Formula; Space group; Method; Calculated energy band gap [eV]
NaBaOH; P4/nmm, #129; DFT-HSE06; 3.23